Simulation summary

compound  symmetry  method  remark  alloy formation enthalpy from the Pm parent compounds In₆PAs₅ and Al₆PAs₅ [meV/atom]
Al5InPAs5  Pm  HSEsol  doubtful: it includes the strain energy of another functional's geometry  10.72